First-principles data

SevenNet-0 (machine-learned potential) gives Ba2SH2 (P-3m1, no. 164) (at 1.5 GPa) a volume of 25.1 Å³/atom.
rVV10 gives ScGe2BiSe5 (P3m1, no. 156) a volume of 26.4 Å³/atom.
GFN1-xTB (tight binding) predicts that zinc-blende GaN (F-43m, no. 216) (+1.5% shear strain between [110] and [001]) has an energy relative to the unstrained cell of 0.637 meV/atom and a shear stress of 1.045 GPa.
r²SCAN predicts that InGa4P2As3 (R3m, no. 160) (+2.4% biaxial strain in the (0001) plane) (remark: without LO-TO splitting) has a top optical phonon of 366 cm-1.
RPA@r2SCAN predicts that ruthenium silicide (Ru2Si) (Fm-3m, no. 225) (remark: doubtful: it includes the strain energy of another functional's geometry) has an energy of formation of -0.01 eV/atom.
HSE06 predicts that Zn2Ge2P2SbAs (P1, no. 1) (+2.4% biaxial strain in the (001) plane, other dimensions held) has a mean distance to the nearest neighbour of 2.433 Å, a shortest distance from Zn to its first shell of neighbours of 2.413 Å and a longest distance from Zn to its first shell of neighbours of 2.664 Å.
mBEEF gives strontium zirconium lead oxide (Sr2ZrPbO6) (P21/c, no. 14) (remark: doubtful) a hole mass (harmonic mean over directions) of 1.230 m_e.
r²SCAN gives RuO2 (P42/mnm) (+1.5% uniaxial strain along [100], other dimensions held) a mean distance to the nearest neighbour of 1.947 Å, a shortest distance from Ru to its first shell of neighbours of 1.947 Å and a longest distance from Ru to its first shell of neighbours of 1.991 Å.
optB86b-vdW gives MnP-type PtSi a density of states within about 0.2 eV of the Fermi level of 0.235 states/eV per atom.
PET-OMAD-S (machine-learned potential) gives lanthanum yttrium germanide (La2YGe) (P4/mmm, no. 123) a shear modulus (Hill average) of 29.97 GPa, a Young's modulus (Hill average) of 74.54 GPa, an elastic constant C11 of 87.14 GPa, an elastic constant C12 of 15.54 GPa, an elastic constant C13 of 37.17 GPa and an elastic constant C33 of 85.29 GPa.
GGA-PBEsol predicts that B20 NiSi (P213, no. 198) (-2.4% uniaxial strain along [111]) has a density of states within about 0.2 eV of the Fermi level of 0.328 states/eV per atom, an energy relative to the unstrained cell of 4.182 meV/atom and a uniaxial stress, positive in tension of -4.635 GPa.
r2SCAN+rVV10 gives platinum selenide (PtSe2) (R-3m, no. 166) a lowest optical phonon at the zone centre (negative if imaginary) of 177.6 cm⁻¹.
r2SCAN+D3(BJ)-ATM predicts that NaBaSF (P4/nmm) has a calculated smallest direct gap of 3.995 eV.
HSE06 predicts that ScGeSb (P4/nmm) has an elastic constant C33 of 153.6 GPa, an elastic constant C44 of 58.16 GPa, a Poisson's ratio (Hill average) of 0.214, a longitudinal speed of sound in a polycrystal of 5.094 km/s, a transverse speed of sound in a polycrystal of 3.074 km/s and an elastic Debye temperature of 365.4 K.
GGA-PBEsol gives orthorhombic LaGaO3 (+3.6% shear strain between [100] and [010]) a static permittivity of 27.3. Measurements on unstrained LaGaO3 (orthorhombic, Pnma) find a static permittivity of 25 (at 1 MHz).
r²SCAN predicts that intermetallic Mg2Hg2RhNi (C2, no. 5) has an energy of formation of -0.20 eV/atom.
LDA predicts that manganese silicide (Mn3Si) (P63/mmc, no. 194) (on the lattice of Mn3Ge) has a density of states within about 0.2 eV of the Fermi level of 1.176 states/eV per atom, a spin polarisation near the Fermi level of 30.56 % and a largest spin moment on one atom of 1.634 μB. In the lab, unstrained Mn3Si (D0_3, Fm-3m) shows an ordered moment of 0.19 μB (for Mn, 4.2 K, B/D sites).
TM predicts that ilmenite LiNbO3 has a calculated smallest direct gap of 4.000 eV. Measurements on LiNbO3 (R3c) find a smallest direct gap of 3.9 eV (single crystal, 298 K, direct transition).
GGA-PBEsol predicts that yttrium hafnium zirconium nitride (YHfZr2N) (P4/mmm, no. 123) has a volume of 19.1 Å³/atom.
r2SCAN+rVV10 predicts that hafnium tin platinum selenide (HfSnPtSe6) (P312, no. 149) has a hole mass (harmonic mean over directions) of 0.928 m_e and a highest zone-centre vibration of the computed cell of 229.6 cm⁻¹.
PET-OMat-S (machine-learned potential) gives Ba3Pt3AlZn2In3 (Cm) a transverse speed of sound in a polycrystal of 1.494 km/s and an elastic Debye temperature of 165.9 K.
r²SCAN gives Ba3Au2Zn2As4 (P-3m1) (+1.5% uniaxial strain along [1-100]) a lowest optical phonon at the zone centre (negative if imaginary) of 34.16 cm⁻¹.
r²SCAN predicts that lithium manganese tin selenide (Li2MnSnSe4) (I-4, no. 82) has a hole mass (harmonic mean over directions) of 0.846 m_e and a largest spin moment on one atom of 4.414 μB.
GGA-PBEsol predicts that Co6Zn3SiGe2 (Cmmm, no. 65) (remark: doubtful: it relaxed to a cell whose proportions differ from the given one's by over 8%) has a density of states within about 0.4 eV of the Fermi level of 0.591 states/eV per atom, a shear modulus (Hill average) of 72.72 GPa, a Young's modulus (Hill average) of 194.5 GPa, a highest zone-centre vibration of the computed cell of 354.4 cm⁻¹, an energy of mixing from Co2ZnSi and Co2ZnGe in the P4/mmm structure of 9.347 meV/atom and a Poisson's ratio (Hill average) of 0.338.
PBEsol+DMFT gives VTiCN (R3m, no. 160) a largest lasting moment of a d shell in the paramagnet of 0.188 μB, a largest instantaneous moment of a d shell of 1.756 μB and a mass enhancement of the quasiparticles of 1.254.
HISS predicts that intermetallic WMoNiAl (F-43m, no. 216) has a density of states within about 0.2 eV of the Fermi level of 0.585 states/eV per atom and a mean Fermi velocity of 4.035 10⁵ m/s.
GGA-PBEsol predicts that Y2PtAl3 (R-3m) has a volume of 18.9 Å³/atom.
r2SCAN+D3(BJ) predicts that AlSiS (R-3m, no. 166) (+0.75% biaxial strain in the (0001) plane) has an energy relative to the unstrained cell of 1.198 meV/atom and a mean in-plane stress, positive in tension of 1.219 GPa.
r²SCAN gives intermetallic Ru2RhNiAl4 (Pmm2, no. 25) (-1% uniaxial strain along [100]) a volume of 12.8 Å³/atom.
HSE06 predicts that RbB2NbO6 (R-3, no. 148) has a calculated band gap of 3.81 eV.
GGA-PBEsol gives lanthanum silicide (La2Si) (Cmcm, no. 63) a volume of 29.0 Å³/atom.
MACE-MPA-0 (machine-learned potential) predicts that InFeNAs (R3m, no. 160) (remark: without LO-TO splitting) has a top optical phonon of 486 cm-1.